Dicobalt hexacarbonyl tert-butylacetylene adsorbed on a full inhibitor layer of aniline (bound by aniline → C6H6N* + ½ H2; 5.4 per nm²) on clean Cu(111) (in-plane cell area 1.48 nm², pressure of the gas 10 Pa) was studied in transition-state theory on r2SCAN+rVV10 (remark: not checked against measurements; with estimated vibrations), where its base-10 logarithm of the equilibrium fractional coverage of the intact adsorbate at 250 °C, without reactions equals -9.5.
Tetrakis(dimethylamido)hafnium adsorbed on a full inhibitor layer of (3-aminopropyl)triethoxysilane (bound by APTES + H* → SiC7H18NO2* + C2H6O; 1.7 per nm²) on amorphous HfO2 with 6.7 OH per nm² (1.19 nm² cell, gas at 10 Pa) was studied in transition-state theory on optB88-vdW//r2SCAN+rVV10 (remark: not checked against measurements; one patch of a glass that a learned potential made; with estimated vibrations), where its base-10 logarithm of the equilibrium fractional coverage of the intact adsorbate at 250 °C, without reactions equals -4.6.
MoCl5 adsorbed on a full inhibitor layer of octylphosphonic acid (bound by OctPO3H2 → PC8H18O3* + ½ H2; 5.4 per nm²), less one molecule per cell, on clean W(110) (in-plane cell area 1.48 nm², pressure of the gas 10 Pa) was studied in transition-state theory on optB88-vdW//r2SCAN+rVV10 (remark: not checked against measurements; the adsorbed precursor is ionized, so this holds only at about one per cell; the reference layer relaxed to a lower form; with estimated vibrations), where its base-10 logarithm of the equilibrium fractional coverage of the intact adsorbate at 400 °C, without reactions equals -1.7.
Within transition-state theory on r2SCAN+rVV10, HfCl4 adsorbed on a full inhibitor layer of 3-hexyne (bound by hexyne + H* → C6H11*; 3.1 per nm²) on TiN(111), with a full layer of O in the places of the next N, and H on one O in three (1.62 nm² cell, gas at 10 Pa) (remark: not checked against measurements; with estimated vibrations) is found to have a base-10 logarithm of the equilibrium fractional coverage of the intact adsorbate at 250 °C, without reactions of -9.2.
Within transition-state theory on rev-vdW-DF2//r2SCAN+rVV10, triisobutylaluminium adsorbed on a full inhibitor layer of (dimethylamino)trimethylsilane (bound by SiMe3(NMe2) + H* → SiC3H9* + C2H7N; 2.8 per nm²) on a-SiO2 (4.1 OH/nm²) (in-plane cell area 1.45 nm², pressure of the gas 10 Pa) (remark: not checked against measurements; one patch of a glass that a learned potential made; the slab has a lower form; with estimated vibrations) is found to have a base-10 logarithm of the equilibrium fractional coverage of the intact adsorbate at 250 °C, without reactions of -10.0.
Within transition-state theory on optB88-vdW//r2SCAN+rVV10, Co(CO)3(NO) adsorbed on a full inhibitor layer of (dimethylamino)trimethylsilane (bound by SiMe3(NMe2) → SiC5H14N* + ½ H2; 1.9 per nm²) on clean Ru(0001) (in-plane cell area 1.57 nm², pressure of the gas 10 Pa) (remark: not checked against measurements; it binds more strongly between the inhibitors; with estimated vibrations) is found to have a base-10 logarithm of the equilibrium fractional coverage of the intact adsorbate at 250 °C, without reactions of -8.9.